Calculated properties

Q: What does rev-vdW-DF2 give for the band of the C-C stretch of CH bonded to two C and Hf (mixed with the bend of CH bonded to two C and Hf; the 2nd highest in wavenumber of 3 such; 5 modes per cell) at the reacting site after the step Si-H* + Hf(MeCp)2Me(OMe) → Si-Hf(MeCp)2(OMe)* + CH4 on H-passivated Si(100)-2×1 surface made up of H–Si–Si–H dimers (1.2 nm² cell) (remark: the product may have lower forms)?
A: The mean length of the stretching bonds is 1.421 Å.

Q: What does DFT (r2SCAN) give for the 180° (110) wall between ferroelectric domains of Pca21 orthorhombic Hf₀.₇₅Zr₀.₂₅O₂ (with the tetragonal pattern reversed and the polar layers in register, cations ordered with one Zr in each 12-atom cell) (remark: not checked against measurements)?
A: The wall energy is 189.2 mJ/m², the barrier for the whole wall to move one step (with oxygen crossing the cation plane) is 50.8 mJ/m² and the change in polarization across the wall (with oxygen crossing the cation plane) is 137.8 μC/cm².

Task: estimate the HSE06 ΔSCF on r2SCAN geometries result for an In atom (with a share of the trapped electrons; neighbours O at 2.13, 2.19, 2.21 and 2.24 Å; nearest metal In at 2.87 Å; 4.19 Å from the defect) at interstitial H (charge -1; as a hydroxyl; nearest metals In at 2.5 Å, In at 2.5 Å, Zn at 2.5 Å, In at 2.8 Å and In at 3.0 Å) in amorphous In-Ga-Zn oxide (In:Ga:Zn = 4:1:1) (remark: not checked against measurements; a learned potential made the glass; metals trap two of the electrons, and in HSE06 such forms are almost never as stable as charge +1; includes a lasting rearrangement of the glass; without the cell's charged background, about 0.2 eV higher per unit of positive charge).
Answer: core-level In 3d binding-energy shift (relative to its element's mean in the defect-free film) -0.08 eV

Task: estimate the DFT (LDA) result for a bilayer of WSSe (S-W-Se from the bottom) on WSSe (Se-W-S from the bottom) sliding from AbA BcB to AbA CaC stacking (at -4% biaxial strain, sites lettered from the bottom, anions in capitals) (remark: not checked against measurements).
Answer: energy of a shear domain wall (Frenkel-Kontorova model) 1.214 eV/nm, energy of a tensile domain wall (Frenkel-Kontorova model) 1.892 eV/nm and width of a tensile domain wall (Frenkel-Kontorova model) 6.95 nm

Task: estimate the DD-PBE0 on HSE06 geometries result for the Sc_{Al} defect in corundum (aluminum(III) oxide) (charge +1, spin 1/2, about C1 symmetry, nucleus: Al with 6 O at 1.84 to 1.97 Å, 1.92 Å from the atom with the most spin) (remark: the sign means little, as η is near 1).
Answer: quadrupole coupling eQVzz/h of ²⁷Al 2.93 MHz

Task: estimate the rev-vdW-DF2 on r2SCAN+rVV10 geometries result for one S atom on free-standing monolayer 1H-WS2 with one S vacancy in the upper face (remark: barely checked against measurements).
Answer: binding energy (at its deepest site, against the free atom, positive if bound) 6.18 eV and energy relative to an adatom on the pristine sheet (at its deepest site) -4.20 eV

Q: What does RPBE//rev-vdW-DF2 give for the reaction TiBr* → Ti* + Br* on Si/Ti-terminated C54-TiSi2(131) (axes a < b < c)?
A: The activation barrier from the adsorbed reactant is 0.76 eV.

Q: What does hybrid DFT (HSE06) give for Mg_{Al}-Ca_{Al} in 2H-aluminium nitride (in its lowest form at each charge) (remark: the spin is unsure; its two charges lie on unlike sites or axes; not checked against measurements)?
A: The transition level above the valence band top at a hydrostatic volume change of -1.5% (+1/0) is 0.356 eV, the transition level above the valence band top at a hydrostatic volume change of +1.5% (+1/0) is 0.359 eV, the transition level above the valence band top at -2% biaxial strain in the (001) plane (+1/0) is 0.471 eV, the transition level above the valence band top at +2% biaxial strain in the (001) plane (+1/0) is 0.235 eV, the transition level above the valence band top at -1% strain under uniaxial stress along [100] in the most favourable orientation (+1/0) is 0.383 eV and the transition level above the valence band top at +1% strain under uniaxial stress along [100] in the most favourable orientation (+1/0) is 0.332 eV.

Q: What does rev-vdW-DF2 give for a parallel bilayer of CdI2-type ZnBr2 on ZrSe2 in AbC CaB stacking (sites lettered from the bottom, anions in capitals, strained to a common lattice) (remark: not checked against measurements)?
A: The electrostatic potential step (vacuum above minus below) is 137.6 mV.

Task: estimate the HSE06-D3(BJ)//r2SCAN+rVV10 result for the etch step SF4(g) → F (on 2 Sr) + F (on 3 Sr and 1 Ti) + SF2 (on 2 O and 2 Sr), with the surface's Ti-O, Sr-O and Sr-O parted (SF4 breaking its S-F bond) on (001)-oriented tetragonal SrTiO₃ with a clean SrO-terminated surface (1.21 nm² cell) (remark: not checked against measurements).
Answer: reaction energy (from the separated reactants to the product) -4.77 eV

Q: What does HISS give for Si on Y's site in cubic Y2O3 (Ia-3) (on the Y site with 6 O neighbours at a mean 2.28 Å, net spin 0 μB at charge +1 and 1 μB at charge 0) (remark: one charge is never the lowest (negative U); the host also self-traps holes; such values missed their lab check)?
A: The emission width at 0 K (hole capture at charge 0) is 0.55 eV.

Task: estimate the r2SCAN on r2SCAN+rVV10 geometries result for a Pca2_1 HfO₂ (101) slab in vacuum (8 cation layers) (polar axis c, with 3 HCl taken up on each face per 36 Å² cell) (remark: not checked against measurements; it may have no barrier to the lower form; sensitive to the arrangement of H; only metastable).
Answer: vacuum level at the polarization's positive face minus that at its negative face -0.60 eV

Task: estimate the harmonic transition-state theory on optB88-vdW//rev-vdW-DF2 result for the reaction CH3OH* → CH3* + OH* on Ru(0001) precovered with 1.3 hfac per nm² (1.59 nm² cell, hfac: hexafluoroacetylacetonate) (remark: the same calculation in rev-vdW-DF2 missed its lab check on clean surfaces' barriers; the barrier may be too high, as the path starts above the reactants' lowest state).
Answer: log10 of the forward rate constant in s⁻¹ (200 °C) -6.6, log10 of the forward rate constant in s⁻¹ (300 °C) -3.0, log10 of the forward rate constant in s⁻¹ (400 °C) -0.4, log10 of the backward rate constant in s⁻¹ (300 °C, per site at unit coverages) -9.8 and log10 of the reaction probability per collision from the gas (300 °C, if the layer doesn't block it) -9.5

Q: What does RPBE give for C11b-MoSi₂ (114)[1-10] STGB with interstitial H (one solute atom per 0.81 nm²) (remark: not checked against measurements; the fracture surfaces are metastable)?
A: The Rice-Wang change in the work of separation per solute atom (negative if embrittling) (solute at its most stable site on either fracture surface) is -0.83 eV.

Q: What does PBEsol on HSE06 geometries give for Hᵢ-Zr_{La} in hexagonal lanthanum sesquioxide (P-3m1) (charge +1, spin 1/2, about C1 symmetry, nucleus: La with 7 O at 2.35 to 2.73 Å, 3.44 Å from the atom with the most spin) (remark: this charge is never the stable one)?
A: The net spin on the atom (in its Voronoi cell) is 0.015 electrons.

Task: estimate the LAK on r2SCAN geometries result for α-Ga₂O₃:H (R-3c) with 1.04% of O replaced by H (6.5 × 10^20 cm^-3) (periodic array of neutral dopants, at the undoped r2SCAN lattice, no spin-orbit coupling) (remark: not checked against measurements).
Answer: Fermi level above the conduction band edge (undoped host with as many electrons in jellium) 0.865 eV

Task: estimate the r2SCAN-D4//ωB97X-D3(BJ) result for the gas-phase dissociative ionization e⁻ + SiH3(NMe2) → SiH3 + NMe2⁺ (rearranged) + 2 e⁻ (remark: not checked against measurements).
Answer: thermochemical threshold energy at 0 K 9.43 eV

Task: estimate the r2SCAN ΔSCF on r2SCAN+rVV10 geometries result for a C atom (bonded to 3 H and N; one of 2 alike) of intact adsorbed SiMe3(NMe2) on bare zinc-blende ZnS(110) (coverage 0.82 per nm²) (remark: not checked against measurements).
Answer: core-level C 1s binding-energy shift (relative to C bonded to 3 H and N in gaseous SiMe3(NMe2)) -0.22 eV, initial-state part of the C 1s shift (relative to C bonded to 3 H and N in gaseous SiMe3(NMe2)) 1.24 eV and final-state (screening) part of the C 1s shift (relative to C bonded to 3 H and N in gaseous SiMe3(NMe2)) -1.46 eV

Task: estimate the LAK on r2SCAN geometries result for a Ga atom (bonded to 5 O; 3.59 Å from the defect) at an O vacancy holding one H (charge -1; as H on metal; the missing O was bonded to 2 Ga and 1 Zn; nearest metals Ga at 1.6 Å, Zn at 1.8 Å, Ga at 3.1 Å, Zn at 3.4 Å and Ga at 3.5 Å) in amorphous Ga-Zn oxide (Ga:Zn = 2:1) (remark: such values missed their lab check; a learned potential made the glass; metals trap two of the electrons).
Answer: quadrupole coupling C_Q of ⁷¹Ga 12.7 MHz

Q: What does PBEsol ΔSCF on r2SCAN+rVV10 geometries give for a Ru atom (in C7H9Ru; bonded to 5 C, and to O and 3 Ir of the surface) of the adsorbed product of the step Ru(EtCp)2 → Ru(EtCp)* + EtCp* on Ir(111), with a quarter layer of O in fcc hollows (2×2) (coverage 0.98 per nm²) (remark: not checked against measurements; the product may have lower forms; less sure for a transition metal in a compound)?
A: The core-level Ru 3d5/2 binding-energy shift (relative to Ru bonded to 10 C in gaseous Ru(EtCp)2, after adding the adsorbate-free surface's work function) is 0.23 eV.

Q: What does harmonic transition-state theory on r2SCAN+rVV10//rev-vdW-DF2 give for AlH₂(acac)* → AlH₂* + acac* on Co(0001) (acac: acetylacetonate) (remark: the same calculation in rev-vdW-DF2 missed its lab check on barriers; the path may rise further; only an estimate, as no saddle converged; a reactant or product has no intact minimum)?
A: The log10 of the forward rate constant in s⁻¹ (200 °C) is 4.5, the log10 of the forward rate constant in s⁻¹ (300 °C) is 5.8, the log10 of the forward rate constant in s⁻¹ (400 °C) is 6.7 and the log10 of the reaction probability per collision from the gas (300 °C) is 0.0.

Q: What does HSE06 ΔSCF give for a Si atom (bonded to 1 F at 1.59 Å, 1 O at 1.64 Å and 2 Si at 2.34 Å; bonded to the added F; 0.5 Å into the Si from the Si/SiO2 interface at the channel's upper face) at a Si dangling bond (backed by two Si and one O) with added F (charge 0; 0.2 Å into the amorphous SiO2 from the Si/SiO2 interface at the channel's upper face) in a stack of (001) silicon with HfO₂ over a nitrogen-containing SiO₂ interlayer (remark: atoms' shifts narrowly missed their lab check; one small model of the interface; the frozen core made Si's shifts 12% too large in test molecules)?
A: The core-level Si 2p binding-energy shift (relative to the mean line inside the Si without the defect) is 1.94 eV.

Q: What does DFT (r2SCAN) give for interstitial Ni in amorphous SrTiO₃ (charge +3, mean over cells' lowest sites) (remark: a learned potential made the glass)?
A: The Bader charge of Ni is 1.38 e and the net spin moment is 2 μB.

Q: What does rev-vdW-DF2 give for AlH(CH3)2 adsorbed on Al-terminated γ-TiAl(110) precovered with 17.5 Al per nm² (1.37 nm² cell) (remark: an adsorbed state may be short-lived)?
A: The net Bader charge on the adsorbate is -0.25 e, the work function change on adsorption is 0.06 eV and the highest harmonic wavenumber of the adsorbate is 2997 cm-1.

Q: What does LAK with a full core hole on r2SCAN geometries give for an O atom (neighbours Ga at 1.85 Å (which has 5 O), In at 2.04 Å (6 O), In at 2.24 Å (6 O)) in amorphous indium gallium oxide with an atomic In:Ga ratio of 1:5 (defect-free, quenched sample 2, 1 eV broadening, energy scale calibrated to ZnO's measured peak) (remark: not checked against measurements; a learned potential made the glass)?
A: The peak cross-section of the O K-edge absorption (1st of 4 peaks) is 0.99 Mb, the peak cross-section of the O K-edge absorption (2nd of 4 peaks) is 0.83 Mb, the peak cross-section of the O K-edge absorption (3rd of 4 peaks) is 0.75 Mb and the peak cross-section of the O K-edge absorption (4th of 4 peaks) is 0.35 Mb.

Task: estimate the transition-state theory on RPBE with r2SCAN+rVV10's prefactor result for an individual silver atom adsorbed on the (111) surface of copper under an equibiaxial compressive strain of 1.5% (remark: not checked against measurements; only a scale, as the barrier is under 3 kT).
Answer: rate per path of hopping in the easiest direction (25 °C) 3.3e+11 s⁻¹, rate per path of hopping in the easiest direction (100 °C) 4.3e+11 s⁻¹, rate per path of hopping in the easiest direction (250 °C) 5.7e+11 s⁻¹ and rate per path of hopping in the easiest direction (400 °C) 6.7e+11 s⁻¹

Task: estimate the r2SCAN on PBEsol geometries result for Ta randomly substituted for Al in copper dialuminide (I4/mcm) (6.2 per 100 lattice sites, or 9% of the Al sites).
Answer: rough share of the projected density of states at the Fermi level (on Cu) 40 %, rough share of the projected density of states at the Fermi level (on Al) 26 % and rough share of the projected density of states at the Fermi level (on Ta) 35 %

Task: estimate the HSE06 on r2SCAN geometries result for an O atom (neighbours Zn at 2.05 Å (which has 4 O), In at 2.08 Å (5 O), In at 2.12 Å (5 O), In at 2.23 Å (5 O); 4.55 Å from the defect) at an O vacancy holding one H (charge 0; as H on metal; the missing O was bonded to 1 In, 2 Ga and 1 Zn; nearest metals Ga at 1.8 Å, Zn at 2.1 Å, In at 2.3 Å, Ga at 2.4 Å and In at 3.3 Å) in glassy InGaZnO₄ (remark: not checked against measurements; a learned potential made the glass; it may ionize in a larger cell; this form is never the stable one in HSE06).
Answer: isotropic ¹⁷O hyperfine coupling -108 MHz, principal ¹⁷O hyperfine value (smallest in size) -97.0 MHz, principal ¹⁷O hyperfine value (middle in size) -97.0 MHz and principal ¹⁷O hyperfine value (largest in size) -130 MHz

Task: estimate the DFT (r2SCAN) result for Oᵢ-Cᵢ in 4H-carborundum (4H polytype, charge -1, Cs symmetry).
Answer: bond length C-C (at the defect) 1.406 Å, bond length O-C (at the defect) 1.429 Å and net spin moment 1 μB

Task: estimate the HSE06+D3(BJ)//r2SCAN+rVV10 result for a single Ti adatom on 1L-WSe₂ (remark: the same calculation in r2SCAN+rVV10 missed its lab check on metal adatoms).
Answer: adsorption energy from the free atom (negative if bound) -1.546 eV

Task: estimate the r2SCAN+rVV10 result for the reaction Al-O + NH3 → Al-NH2 + H-O of one molecule with one Al-O bond in Al₂SiO₅ with an amorphous structure (at one 1.72 Å bond picked for a low transition state and for a low product, with the attacked Al bonded to 4 O, and the leaving O to 2 Al at an angle of 169° to the bond, in the product) (remark: a learned potential made the glass; other bonds change too; the attacked bond doesn't fully break).
Answer: Bader charge of the attacked Al 2.48 e, Bader charge of the leaving O -1.52 e, Bader charge of the molecule's N -1.68 e and Bader charge of the transferred H 0.66 e

Q: What does ωB97X-D3(BJ) give for the reactant complex of the gas-phase protolysis Ti(NH2)CpCl2 + NH3 → Ti(NH2)2CpCl + HCl (singlet)?
A: The H-Cl distance (bond that the reaction forms) is 2.71 Å and the H-Cl Mayer bond order (bond that the reaction forms) is 0.00.